When an O atom (bonded to 2 Ga and 1 Zn; 1.83 Å from the defect) at interstitial H (charge +1; as a hydroxyl; nearest metals In at 2.6 Å, Zn at 2.6 Å, Ga at 2.7 Å, In at 2.8 Å and Zn at 2.8 Å) in low-density amorphous InGaZnO4 (5.24 g/cm³) is calculated with r2SCAN (remark: such values missed their lab check; a learned potential made the glass), the NQCC C_Q for ¹⁷O is 3.48 MHz and the asymmetry parameter η of the electric field gradient tensor is 0.31.